First-principles data

Task: estimate the r²SCAN ΔSCF on r²SCAN+rVV10 geometries result for a surface Zr atom (bonded to 6 O, and to Cl of the adsorbate; 1.3 Å below the adsorbate-free surface's top heavy atom; one of 4 alike) beside reacted PCl3 (split into Cl2P (on O and Zr) and Cl (on Zr)) on bare m-ZrO<sub>2</sub>(-111) surface (adsorbate coverage of 0.75 per nm²) (remark: its lab check passed, but had no case like this; other products may be lower; less sure for a transition metal in a compound).
Answer: E<sub>B</sub>(Zr 3d5/2) − E<sub>B</sub>(substrate Zr 3d5/2) 0.09 eV, initial-state component of the Zr 3d5/2 binding energy shift with respect to the substrate line 0.09 eV and Zr 3d5/2 XPS shift due to final-state effects, measured from the substrate's own peak 0.00 eV

Task: estimate the HSE06 ΔSCF on r²SCAN+rVV10 geometries result for a Zr atom (in C6H16N2Zr; bonded to 2 N, and to 2 O of the surface) of the adsorbed product of the step O-H* + O-Zr(NEtMe)3* → (O)2Zr(NEtMe)2* + HNEtMe (earlier: Zr(NEtMe)4 binds at O-H and loses NEtMe as HNEtMe) on amorphous SiO2 with 4.1 OH per nm² (coverage 0.69 per nm²) (remark: not checked against measurements; one small patch, and a learned potential made the glass; the surface is metastable, as it has a lower form; the product may have lower forms; less sure for a transition metal in a compound).
Answer: core-level Zr 3d5/2 binding-energy shift (relative to Zr bonded to 4 N in gaseous Zr(NEtMe)4) 1.53 eV